Calculated properties

RPBE predicts that a two-dimensional crystal of GeSe (in-plane strain: +3%, biaxial) has an ionisation energy of 4.5 eV. DFT (PBEsol) gives a two-dimensional crystal of MoSe2 (in-plane strain: +0.75%, biaxial) an ionisation energy of 5.4 eV.